Within PBEsol, the band of the antisymmetric Si-O stretch of O bonded to two Si (the lower in wavenumber of 2 such; one mode per cell) at the reacting site after the step O-H* + O-SiMe2(NMe2)* → (O)2SiMe2* + HNMe2 (earlier: SiMe2(NMe2)2 binds at O-H and loses NMe2 as HNMe2) on a-SiO₂ with 4.1 surface OH sites per nm² (slab model with a cell area of 1.5 nm²) (remark: one small patch, and a learned potential made the glass; the product may have lower forms) is found to have a bond length averaged over the stretching bonds of 1.662 Å.